First-principles data

Task: estimate the DFT (LDA) result for a (10-10)-oriented FeMnTe2 surface (P-3m1, trigonal) (7.2 Å film).
Answer: work function 4.7 eV

Task: estimate the DFT-r2SCAN result for a (0001)-oriented 2H-metallic silver surface (11.8 Å film).
Answer: work function 4.5 eV
Experiment gives Ag (phase not stated) a work function of 4.6 eV (polycrystal, Richardson value with fitted prefactor, thermionic emission).

Q: What does BLYP give for a (0 1 0)-oriented TaTiSi4 surface (Amm2, orthorhombic) (7.1 Å film)?
A: The work function is 4.3 eV.

Task: estimate the DFT-PBEsol result for a substitutional F atom in a sheet of carbon (C) (1 in 32) (remark: doubtful: the k-mesh, or the interpolation on it, may be too coarse).
Answer: work function 4.9 eV

Task: estimate the DFT (LDA) result for a neutral Ga-site vacancy in a sheet of gallium monoselenide (GaSe) (36-atom cell).
Answer: work function 5.7 eV

Q: What does DFT (LDA) give for a sheet of In2GaS4 (P3m1) (2 layers) (remark: doubtful)?
A: The work function is 4.1 eV.

Q: What does DFT-PBEsol give for a (1 0 0)-oriented NiZrGe2 surface (Pmn2_1, orthorhombic) (5.9 Å film)?
A: The work function is 4.2 eV.

Task: estimate the RPBE result for a (1 0 0)-oriented NiCoHfSi2 surface (I-4m2, tetragonal) (3.7 Å film).
Answer: work function 4.1 eV

Task: estimate the DFT-PBEsol result for a (1 0 0)-oriented ordered Mg0.5Cd0.5ScV surface (Cmmm, orthorhombic) (5.7 Å film).
Answer: work function 3.3 eV

Task: estimate the DFT-PBEsol result for a (1 1 0)-oriented Heusler InCu2Sc surface (8.9 Å film).
Answer: work function 4.1 eV

Q: What does r2SCAN+SOC give for a (0 1 0)-oriented Nb2Zr surface (Fmmm, orthorhombic) (14.8 Å film)?
A: The work function is 4.3 eV.

Q: What does DFT-PBE give for a (1 1 0)-oriented L10 iron platinum surface (11.4 Å film)?
A: The work function is 4.9 eV.